Calculated properties

Task: estimate the QSGW result for trigonal AlSiO3 [P-31m, No. 162].
Answer: computed energy gap 9.0 eV

Q: What does PET-OMAD-S (machine-learned potential) give for tetragonal Sr4CaZn [P4/mmm, No. 123] (remark: without LO-TO splitting)?
A: The highest optical phonon frequency at Γ is 129 cm⁻¹.